Calculated properties

* magnesium chromium oxide (Mg2CrO4) (C2/c): r²SCAN+U average spin moment per Cr atom including induced moments 2 μB
* sodium thallium osmium bromide (Na2TlOsBr8) (P2/m): r²SCAN+rVV10 average spin moment per Os atom including induced moments 1 μB
* GeMnO6Pt (P-31c): r²SCAN+U average spin moment per Mn atom including induced moments 3 μB
* Fe2GeI8 (C2/m): r²SCAN+U+rVV10 average spin moment per Fe atom including induced moments 5 μB
* lithium cobalt chromium oxide (Li4CoCrO6) (C2): r²SCAN+U average spin moment per Co atom including induced moments 1 μB, average spin moment per Cr atom including induced moments 2 μB
* tetragonal IrV: r²SCAN average spin moment per V atom including induced moments 0.68 μB
* sodium manganese chromium sulfide (Na3MnCr2S6) (C2/m): r²SCAN average spin moment per Mn atom including induced moments 4 μB, average spin moment per Cr atom including induced moments 3 μB
* lanthanum copper palladium oxide (La2CuPdO6) (P21/c): r²SCAN+U average spin moment per Cu atom including induced moments 1 μB
* intermetallic VRhPt (C2/m): r²SCAN average spin moment per V atom including induced moments 0.73 μB
* intermetallic HfTiCu4 (Cmmm): r²SCAN average spin moment per Ti atom including induced moments 1.01 μB
* Cs3F8Po (I-42m): r²SCAN average spin moment per Po atom including induced moments 0.33 μB
* barium iridium oxide (Ba2IrO4) (I4/mmm): r²SCAN average spin moment per Ir atom including induced moments 0.83 μB